Computed values

## ZnNi₂Sc₂ (Immm)
r2SCAN results
magnitude of the Ni quadrupole coupling constant: 22.6 MHz
frequency of the uppermost Ni NQR line: 11.3 MHz
zinc electric field gradient (Vzz): 8.34 ×10²¹ V/m²
Zn quadrupolar asymmetry parameter ηQ: 0.60
magnitude of the Zn quadrupole coupling constant: 24.6 MHz
frequency of the uppermost Zn NQR line: 6.95 MHz

## AlGaCuZr (Pmmm)
r2SCAN results
magnitude of the Cu quadrupole coupling constant: 16.4 MHz
frequency of the uppermost Cu NQR line: 8.36 MHz
gallium electric field gradient (Vzz): 8.67 ×10²¹ V/m²
Ga quadrupolar asymmetry parameter ηQ: 0.10
magnitude of the Ga quadrupole coupling constant: 35.8 MHz
frequency of the uppermost Ga NQR line: 18.0 MHz

## NaTiO₅As (P2₁/c)
r2SCAN results
magnitude of the Ti quadrupole coupling constant: 57.5 MHz
frequency of the uppermost Ti NQR line: 12.3 MHz
arsenic electric field gradient (Vzz): -1.40 ×10²¹ V/m²
As quadrupolar asymmetry parameter ηQ: 0.39
magnitude of the As quadrupole coupling constant: 10.6 MHz
frequency of the uppermost As NQR line: 5.41 MHz

## Cu₂Ni₁₅Sr₂ (R3̄m)
r2SCAN results
magnitude of the Cu quadrupole coupling constant: 12.6 MHz
frequency of the uppermost Cu NQR line: 6.31 MHz